Computed values

Task: estimate the r2SCAN+rVV10 result for the reaction NH2* + aniline → NHPh* + NH3 (surface group's replacement) on NH2-terminated α-cristobalite SiO2(101) (4.9 groups per nm²) (periodic cell with a 1.63 nm² cross section) (remark: the surface is metastable, as it has a lower form).
Answer: zero-point correction to the activation barrier (from the adsorbed state) -0.08 eV, zero-point correction to the transition-state energy (relative to the separated reactants) -0.05 eV, zero-point correction to the adsorption energy before reaction 0.03 eV and zero-point correction to the reaction energy (from the separated reactants to the separated products) -0.07 eV

Task: estimate the r2SCAN+rVV10 result for the reaction H* + H* → H2(g) (recombinative desorption) at neighbouring atoms of two dimers in one row (Si-H and Si-H) on otherwise clean Si(001)-2×1 at ε∥ = −1.5% (2.29 nm² slab cell).
Answer: zero-point correction to the activation barrier -0.11 eV